A Pt dopant on a Cu site in L12 PdCu3 (space group Pm-3m) (1-in-24 replacement) was studied in PBEsol, where its substitutional energy equals 0.01 eV.

Within PBEsol, a Ga dopant on a Sb site (4-fold site) in orthorhombic Sr2Ag4BiSb3 (space group C222) (1-in-9 replacement) (remark: doubtful) is found to have a substitutional energy of 0.30 eV.

A N dopant on an O site (4-fold site) in bilayer nickelate La3Ni2O6 (1-in-18 replacement) was studied in r2SCAN (remark: doubtful: the cells may be in different spin or electronic states, so their differences needn't come from the stated change), where its substitutional energy equals 4.65 eV.

An Ag dopant on a Pt site in monoclinic ScRh2PtB (space group P2/m) (1-in-6 replacement) was studied in PET-OMAD-S (machine-learned potential), where its substitutional energy equals 1.67 eV.